Formula; Symmetry; Case; Theory; Result
ordered WGe0.6Si1.4; Fmm2; -; MACE-MPA-0 (machine-learned potential); formation energy from the elements -0.22 eV/atom
W3GeSi5; Cm; -3% biaxial strain in the (010) plane; DFT-PBEsol; V/N 13.0 Å3/atom